{"formula": "NH2NH_ad on the rhodium (111) facet already bearing Cp ligands at a surface density of 1.9 nm⁻²", "case": "cell cross-section 1.57 nm^2", "xc": "r2SCAN+rVV10//rev-vdW-DF2", "remark": "the same calculation in rev-vdW-DF2 missed its lab check on clean surfaces; the slab's lower magnetic state isn't used; the clean surface's cell may differ in width", "change in adsorption energy from the clean surface (positive if weaker) [eV]": 0.35}
{"formula": "corundum (aluminium oxide)", "case": "vacancy–Hf defect pair (Va(Al)–Hf(Al)), charge -3, spin 1/2, about C1 symmetry, nucleus: Al with 6 O at 1.81 to 2.00 Å, 3.42 Å from the atom with the most spin", "xc": "HSE06", "remark": "the sign means little, as η is near 1", "quadrupole coupling eQVzz/h of ²⁷Al [MHz]": 3.37, "field-gradient asymmetry η": 0.99}
{"formula": "bare Cu(100) substrate", "case": "ordered monolayer of the amine C10H6F17N (R-NH2 → RNH2*, R = 1H,1H,2H,2H-perfluorodecyl), coverage 2.63 molecules nm⁻², 1 per surface cell", "xc": "rev-vdW-DF2", "number of gauche bonds in the tails [per cell]": 0, "mean number of bonds to the surface [per molecule]": 1, "bond length from the molecule's N to the surface's Cu [Å]": 2.11}
{"formula": "monoclinic gallia", "case": "vacancy–C defect pair (Va(O)–C(O)), 4-fold Ga-coordinated O site (mean distance 2.01 Å) and 3-fold Ga-coordinated O site (mean distance 1.87 Å), total magnetic moment 1 μB for q = +3 and 0 μB for q = +2", "xc": "HISS", "remark": "one charge is never the lowest (negative U); the pair isn't bound at some charges; such values missed their lab check", "vertical emission energy if radiative (electron capture at charge +3) [eV]": 2.20, "vertical photoionization energy (electron release from charge +2) [eV]": 4.92}
{"formula": "anatase-type TiO2 doped with 1 Ti-site Gd and 1 O-site F per 16 formula units", "case": "lowest-energy configuration found, zero stress, space group Pm, axes of the ideal anatase cell with a ≤ b", "xc": "r2SCAN+rVV10", "remark": "not checked against measurements; functionals give different space groups", "lattice constant a [Å]": 3.778, "lattice constant b [Å]": 3.803, "lattice constant c [Å]": 9.798, "volume per formula unit [Å³]": 35.20, "largest deviation of a cell angle from 90° [degrees]": 0.1}
{"formula": "amorphous Ga-Zn oxide (Ga:Zn = 1:5)", "case": "Zn atom (bonded to 4 O; 3.90 Å from the defect) at an O vacancy with one H 2.4 Å away (charge -1; as H on metal; the missing O was bonded to 4 Zn; the metals nearest to the vacant site are Zn at 1.6 Å, Zn at 1.6 Å, Zn at 1.8 Å, Zn at 2.3 Å and Zn at 3.2 Å)", "xc": "LAK on r2SCAN geometries", "remark": "such values missed their lab check; a learned potential made the glass; the structure isn't a minimum in HSE06; it may ionize in a larger cell; metals trap two of the electrons, and in HSE06 such forms are almost never as stable as charge +1", "quadrupole coupling C_Q of ⁶⁷Zn [MHz]": -14.4}
{"formula": "amorphous phase of In-Ga-Zn-O with 1:2:1 cation stoichiometry", "case": "Zn atom (neighbours O at 1.95, 1.99, 2.13 and 2.28 Å; H at 1.69 Å; nearest metal Ga at 2.79 Å; 1.69 Å from the defect) at interstitial H (charge -1; as H on metal; nearest metals Zn at 1.7 Å, Ga at 1.9 Å, Zn at 2.4 Å, Ga at 2.5 Å and In at 3.4 Å)", "xc": "r2SCAN ΔSCF", "remark": "not checked against measurements; a learned potential made the glass; usually not the lowest form at this charge; without the cell's charged background, about 0.2 eV higher per unit of positive charge", "core-level Zn 2p binding-energy shift (relative to its element's mean in the defect-free film) [eV]": -0.05}
{"formula": "CoSi grown by thermal ALD on Co/Si-terminated CoSi(100) with a Co(Cp)2 → SiHCl3 → H2 cycle", "case": "doses: 10 Pa for 2 s then 100 Pa for 10 s then 100 Pa for 10 s, with 5 s purges", "xc": "a mean-field microkinetic model on optB88-vdW//rev-vdW-DF2 (worse than guessing on published processes)", "remark": "this model missed its lab check; growth from the precursor alone may be false; the model has no sink for the precursor's carbon, so any that stays limits growth; some by-products' volatility is assumed; no growth of CoSi, with solid C favoured; that may be false, as this functional puts deposition too far uphill", "net Co growth per cycle (100 °C) [atoms/nm²]": 0.00, "net Si growth per cycle (100 °C) [atoms/nm²]": 0.00}